Simulation summary

At the DFT (r2SCAN) level, an O atom (bonded to 3 Ga and 1 Zn; 2.90 Å from the defect) at interstitial H (charge -1; as a hydroxyl; nearest metals Ga at 2.4 Å, Ga at 2.5 Å, Ga at 2.6 Å, Ga at 3.0 Å and In at 3.1 Å) in a-In–Ga–Zn–O with cation ratio In:Ga:Zn = 1:4:1 (remark: not checked against measurements; a learned potential made the glass; metals trap two of the electrons, and in HSE06 such forms are almost never as stable as charge +1; without the cell's charged background, about 0.2 eV higher per unit of positive charge; with the core hole its sign may differ) shows an O 1s binding energy shift without final-state effects, relative to the O average in the defect-free film of -0.43 eV and an initial-state O 1s core-level binding energy shift relative to the same atom in the defect-free structure of 0.02 eV.
At the rev-vdW-DF2 level, CCO* on CHC-precovered Rh(211), 3.7 CHC nm⁻² (1.07 nm² cell) (remark: this method missed its lab check on clean surfaces) shows a ΔE$_{f}$ (vs. CH$_{4}$(g), H$_{2}$O(g), H$_{2}$(g)) of 2.87 eV and a shift in adsorption energy vs. the clean surface (positive if weaker) of 0.39 eV.
According to ωB97M-V/C-PCM//B3LYP-D4, the cleavage of the Si–N bond in the cluster model Si(SiH$_{3}$)$_{2}$(NH$_{2}$)–NHSiH$_{3}$ of silicon-rich nitride by H$_{3}$PO$_{4}$ in water (3 further explicit waters, etchant at 1 mol/L, associative path) (remark: this method missed its lab check) has a G$_{rel}$ of the reactant complex (RC) at 25 °C, with the infinitely separated reactants set to zero of 3.6 kJ mol⁻¹, a relative Gibbs energy of intermediate 1 (adduct, 25 °C, separated reactants = 0) of -11.1 kJ mol⁻¹, a G$_{rel}$ of the 2nd TS (H transfer, 25 °C, reference: reactants at infinite separation) of 5.3 kJ mol⁻¹, a G(INT2, adduct) − G(separated reactants) at 25 °C of -19.7 kJ mol⁻¹ and a Gibbs free energy of the product complex relative to the separated reactants at 25 °C of -12.2 kJ mol⁻¹.
At the DFT (r2SCAN) level, Li_i in amorphous Ta$_{4}$N (relaxed from the largest voids, mean over sites) (remark: a learned potential made the glass) shows a Li Bader charge in the transition state for the lowest-barrier migration hop of 0.80 e, a Bader volume of Li at the saddle point of the lowest-barrier hop of 2.8 Å³, a local moment on the Li atom at the top of the lowest migration barrier of 0 μ_B and a nearest-neighbour distance of Li at the saddle point of the lowest-barrier hop of 1.97 Å.